[r2SCAN+rVV10] isolated slab with 8 metal-atom layers built from bulk ferroelectric Pca21 ZrO₂ in the (101) orientation, polar along c, 1 O removed from each face per 37 Å² cell and 2 F added per O removed, polarity labels refer to the as-cut slab (remark: not checked against measurements; the film left that phase as it relaxed, and what it became depends on the search): mean bond length of F bound to 1 cation (at the polarization's positive face) = 1.92 Å, mean Bader charge of F bound to 1 cation (at the polarization's positive face) = -0.70 e, mean bond length of F bound to 2 cations (at the polarization's positive face) = 2.20 Å, mean Bader charge of F bound to 2 cations (at the polarization's positive face) = -0.78 e, mean bond length of O bound to 3 cations (at the polarization's positive face) = 2.11 Å, mean Bader charge of O bound to 3 cations (at the polarization's positive face) = -1.30 e
[r2SCAN+rVV10] isolated slab with 5 metal-atom layers built from bulk ferroelectric Pca21 HfO₂ in the (111) orientation, polar along c, each face carrying 2 × 2 F in place of 2 O per 45 Å² (remark: not checked against measurements; it may have no barrier to the lower form; only metastable): mean bond length of F bound to 1 cation (at the polarization's negative face) = 1.89 Å, mean Bader charge of F bound to 1 cation (at the polarization's negative face) = -0.67 e, mean bond length of F bound to 2 cations (at the polarization's negative face) = 2.10 Å, mean Bader charge of F bound to 2 cations (at the polarization's negative face) = -0.75 e, mean bond length of O bound to 3 cations (at the polarization's negative face) = 2.10 Å, mean Bader charge of O bound to 3 cations (at the polarization's negative face) = -1.30 e
[r2SCAN+rVV10] a free-standing (001) film of 6 cation layers cut from polar orthorhombic (Pca21) Hf0.5Zr0.5O2, polar axis c, Hf and Zr in alternate planes, with 1 HF taken up on each face per 26 Å² cell, faces named by its polarization as cut (remark: not checked against measurements; the film left that phase as it relaxed, and what it became depends on the search): mean bond length of F bound to 1 cation (at the polarization's positive face) = 1.97 Å, mean Bader charge of F bound to 1 cation (at the polarization's positive face) = -0.74 e, mean bond length of O bound to 2 cations (at the polarization's positive face) = 1.96 Å, mean Bader charge of O bound to 2 cations (at the polarization's positive face) = -1.20 e, mean bond length of O bound to 4 cations (at the polarization's positive face) = 2.19 Å, mean Bader charge of O bound to 4 cations (at the polarization's positive face) = -1.37 e